{"formula": "tetragonal Ag2HgCl4", "sg": "No. 121", "xc": "r2SCAN+rVV10", "electron mass (in the ab plane) [m_e]": 0.35, "electron mass (along c) [m_e]": 0.41}
{"formula": "orthorhombic Li3CrH2O2", "sg": "No. 65", "xc": "r²SCAN", "electron mass (along c) [m_e]": 1.4, "electron mass (along a) [m_e]": 2.9, "electron mass (along b) [m_e]": 2.9}
{"formula": "tetragonal Li2CaNbF8", "sg": "No. 82", "xc": "r²SCAN", "electron mass (in the ab plane) [m_e]": 5.8}
{"formula": "V2O5", "sg": "P21/c", "xc": "r2SCAN+rVV10", "electron mass (along b) [m_e]": 1.1, "electron mass (at 20° from the normal to the bc plane) [m_e]": 1.2, "electron mass (at 20° from c) [m_e]": 7.5}
{"formula": "monoclinic Tl6Br5F", "sg": "No. 12", "xc": "r2SCAN+rVV10", "electron mass (at 5° from [101]) [m_e]": 0.23, "electron mass (along b) [m_e]": 0.30, "electron mass (at 7° from [10−1]) [m_e]": 0.49}
{"formula": "trigonal Li2HfBr6", "sg": "No. 163", "xc": "r2SCAN+rVV10", "electron mass (in the ab plane) [m_e]": 2.3, "electron mass (along c) [m_e]": 15}
{"formula": "KNaGa2I4", "sg": "P2/m", "xc": "r2SCAN+rVV10", "electron mass (along c) [m_e]": 0.32, "electron mass (along b) [m_e]": 0.34, "electron mass (normal to the bc plane) [m_e]": 1.8}
{"formula": "orthorhombic YMnFeO5", "sg": "No. 55", "xc": "r2SCAN+U", "electron mass (along b) [m_e]": 1.6, "electron mass (along a) [m_e]": 2.2, "electron mass (along c) [m_e]": 6.8}
{"formula": "CrO3", "sg": "Pnma", "xc": "r2SCAN+rVV10", "electron mass (along a) [m_e]": 0.58, "electron mass (along c) [m_e]": 2.5, "electron mass (along b) [m_e]": 3.3}
{"formula": "orthorhombic C11H16O3", "sg": "No. 20", "xc": "r2SCAN+rVV10", "electron mass (along c) [m_e]": 12, "electron mass (along a) [m_e]": 14, "electron mass (along b) [m_e]": 18}
{"formula": "monoclinic CsMnTiBr6", "sg": "No. 5", "xc": "r2SCAN+U+rVV10", "electron mass (at 3° from the normal to the bc plane) [m_e]": 4.7}
{"formula": "orthorhombic AgRhGeS4", "sg": "No. 74", "xc": "r²SCAN", "electron mass (along a) [m_e]": 0.45, "electron mass (along c) [m_e]": 0.58, "electron mass (along b) [m_e]": 0.68}
{"formula": "monoclinic Bi2AlSe4Br", "sg": "No. 12", "xc": "r2SCAN+rVV10", "electron mass (along b) [m_e]": 0.20, "electron mass (at 13° from a) [m_e]": 0.35, "electron mass (at 13° from the normal to the ab plane) [m_e]": 0.58}
{"formula": "monoclinic C3H6BiN9O", "sg": "No. 14", "xc": "r2SCAN+rVV10", "electron mass (normal to the ab plane) [m_e]": 1.1, "electron mass (along b) [m_e]": 4.7, "electron mass (along a) [m_e]": 30}
{"formula": "monoclinic Mg2Sn3O8", "sg": "No. 12", "xc": "r²SCAN", "electron mass (at 4° from the normal to the bc plane) [m_e]": 0.37, "electron mass (across that direction) [m_e]": 0.31}
{"formula": "orthorhombic AcBS3", "sg": "No. 33", "xc": "r²SCAN", "electron mass (along c) [m_e]": 1.7, "electron mass (along a) [m_e]": 2.0, "electron mass (along b) [m_e]": 3.9}